DFT results

| formula | symmetry | case | functional | remark | result |
|---|---|---|---|---|---|
| low-density amorphous structure of InGaZnO<sub>4</sub> at 5.24 grams per cubic centimetre | - | O atom (neighbours Zn at 2.00 Å (which has 3 O), In at 2.19 Å (6 O), In at 2.30 Å (5 O), In at 2.41 Å (5 O); 2.95 Å from the defect) at an O vacancy (charge +1; the missing O was bonded to 1 In and 2 Zn; nearest metals Zn at 2.1 Å, Zn at 2.2 Å, In at 2.2 Å, Zn at 3.5 Å and In at 5.0 Å) | LAK on r2SCAN geometries | not checked against measurements; a learned potential made the glass; this form is never the stable one in HSE06 | isotropic ¹⁷O hyperfine coupling -119 MHz; principal ¹⁷O hyperfine value (smallest in size) -107 MHz; principal ¹⁷O hyperfine value (middle in size) -107 MHz; principal ¹⁷O hyperfine value (largest in size) -143 MHz |
| gaseous FeI⁺ | - | cation of: iron monoiodide | ωB97M-V//ωB97X-D3(BJ) | - | ground-state spin multiplicity 5 |
| Hf(NEtMe)4 adsorbed on bare α-MoO3(010) | - | coverage 0.77 per nm², intact | r2SCAN+rVV10 | the gap nearly closes, so it's sensitive to the cell and method | net Bader charge on the adsorbate 1.00 e; vacuum level shift on adsorption -2.23 eV; magnitude of the adsorbate's Hirshfeld spin moment 0.96 μB |
| clean Cu(111) | - | MoOF4 adsorbed, 0.88 nm² cell | rev-vdW-DF2//r2SCAN+rVV10 | this method missed its lab check on desorption | molecular adsorption energy (negative if bound) -0.53 eV |
| amorphous gallium-zinc oxide (1:5 Ga:Zn) | - | O atom (bonded to 2 Ga and 1 Zn at 1.78 to 2.00 Å), defect-free, quenched sample 1 | r2SCAN with semicore states | such values missed their lab check; a learned potential made the glass | quadrupole coupling C_Q of ¹⁷O 5.13 MHz |
| a 3-layer stack of WSi2N4 in AbBcBbA BcCaCcB AbBcBbA stacking | - | sites lettered from the bottom, anions in capitals | rev-vdW-DF2 with spin-orbit coupling | not checked against measurements | share of the conduction band minimum on layer 2 from the bottom 100 %; share of the conduction band minimum on layer 3 from the bottom 0.00 % |
| reaction Sc(CH3CH(CH2)CH3)Br2* → Sc(CH3C(CH2)CH3)Br2* + H* on Al/Sc-terminated Al3Sc(111) | - | - | harmonic transition-state theory on RPBE//rev-vdW-DF2 | the barrier may be too low, as DFT didn't follow the whole path | log10 of the forward rate constant in s⁻¹ (200 °C) 6.8; log10 of the forward rate constant in s⁻¹ (300 °C) 7.9; log10 of the forward rate constant in s⁻¹ (400 °C) 8.7; log10 of the backward rate constant in s⁻¹ (300 °C, per site at unit coverages) 5.9 |
| amorphous oxide with a metal composition of In:Ga:Zn = 3:1:1 | - | O atom (neighbours Ga at 1.84 Å (which has 4 O), Zn at 2.04 Å (4 O), Zn at 2.07 Å (5 O), In at 2.15 Å (6 O)), defect-free, quenched sample 2, 1 eV broadening, energy scale calibrated to ZnO's measured peak | LAK with a full core hole on r2SCAN geometries | not checked against measurements; a learned potential made the glass | peak cross-section of the O K-edge absorption (1st of 3 peaks) 1.08 Mb; peak cross-section of the O K-edge absorption (2nd of 3 peaks) 0.92 Mb; peak cross-section of the O K-edge absorption (3rd of 3 peaks) 0.30 Mb |
| amorphous In-Ga-Zn oxide (In:Ga:Zn = 1:2:1) | - | Ga atom (with a share of the trapped electrons; neighbours O at 1.89, 1.94, 1.95 and 2.07 Å; nearest metal In at 2.75 Å; 1.75 Å from the defect) at an O vacancy (charge 0; the missing O was bonded to 1 In and 2 Ga; nearest metals In at 1.6 Å, Ga at 1.7 Å, Ga at 2.1 Å, Ga at 3.5 Å and Ga at 3.7 Å) | LAK ΔSCF on r2SCAN geometries | not checked against measurements; a learned potential made the glass | core-level Ga 2p binding-energy shift (relative to its element's mean in the defect-free film) -0.46 eV |
| quartz (O<sub>2</sub>Si) | P3<sub>2</sub>21 | nitrogen substituting for oxygen paired with boron substituting for silicon, charge -1, spin 1/2, about C1 symmetry, nucleus: O with 1 B at 1.47 Å and 1 Si at 1.58 Å, 2.42 Å from the atom with the most spin | DFT-HSE06 | - | net p spin on the atom (in its PAW sphere) 0.028 electrons |
| the aqueous reaction H2O + SiH2(OH)(SiH2PH2) → SiH2(OH)2 + SiH3(PH2) | - | undissociated molecules at 1 mol/L in pure water, no explicit solvent | r2SCAN-D4/SMD//B3LYP-D4 | checked against only a few measurements | Gibbs energy of reaction at 25 °C -107.5 kJ/mol |
| gas-phase dissociative ionization e⁻ + AlH2(SiMe3) → AlH2⁺ + SiMe3 + 2 e⁻ | - | - | PBE0-D3(BJ)//ωB97X-D3(BJ) | not checked against measurements | thermochemical threshold energy at 0 K 10.01 eV |